V<sub>4</sub>W in R-3m was studied in PET-MAD-S 1.6 (machine-learned potential), where its wavenumber of the lowest-lying optical phonon at the Brillouin zone centre (negative if imaginary) equals 155.6 cm^-1.